Calculated properties

We ran DD-PBE0 on HSE06 geometries on Ti replacing Hf (Ti$_{Hf}$) in zircon-type hafnium orthosilicate (charge -2, spin 1, about Cs symmetry, nucleus: Ti with 8 O at 2.12 to 2.71 Å, part of the defect and with the most spin) (remark: transition-metal guests' couplings missed their lab check; the orbital term is left out, and may be large) and found that its axial ⁴⁷Ti hyperfine coupling b (A∥ = a + 2b) is -4.75 MHz.
When the vacancy–Mg complex (V$_{O}$–Mg$_{Ti}$) in rutile (titania) (charge -1, spin 1/2, about C1 symmetry, nucleus: Ti with 6 O at 1.91 to 2.03 Å, 3.53 Å from the atom with the most spin, mean of 2 alike) is calculated with DD-PBE0 on HSE06 geometries (remark: hardly checked against measurements for such a metal; the orbital term is left out, and may be large), the axial ⁴⁷Ti hyperfine coupling b (A∥ = a + 2b) is -0.41 MHz.
When Ti replacing Ga (Ti$_{Ga}$) in zinc blende gallium(III) phosphide (charge 0, spin 1/2, about D2 symmetry, nucleus: Ti with 4 P at 2.42 to 2.43 Å, part of the defect and with the most spin) is calculated with HSE (remark: transition-metal guests' couplings missed their lab check; the orbital term is left out, and may be large), the axial ⁴⁷Ti hyperfine coupling b (A∥ = a + 2b) is 13.4 MHz.
We ran DD-PBE0 on HSE06 geometries on interstitial Ti in diamond-cubic Ge (Fd-3m) (at the measured lattice, charge +2, spin 1, about C3v symmetry, nucleus: Ti with 10 Ge at 2.57 to 2.93 Å, part of the defect and with the most spin) (remark: transition-metal guests' couplings missed their lab check; the orbital term is left out, and may be large) and found that its axial ⁴⁷Ti hyperfine coupling b (A∥ = a + 2b) is 2.36 MHz.
We ran PBEsol on HSE06 geometries on the H–Ti complex (H$_{i}$–Ti$_{Hf}$) in ordered Hf$_{0.5}$Zr$_{0.5}$O$_2$ (Pc) (polar orthorhombic phase, Hf and Zr in alternate (001) planes, charge -2, spin 1/2, about C1 symmetry, nucleus: Ti with 7 O at 2.05 to 2.51 Å, part of the defect and with the most spin) (remark: transition-metal guests' couplings missed their lab check; the orbital term is left out, and may be large) and found that its axial ⁴⁷Ti hyperfine coupling b (A∥ = a + 2b) is 15.2 MHz.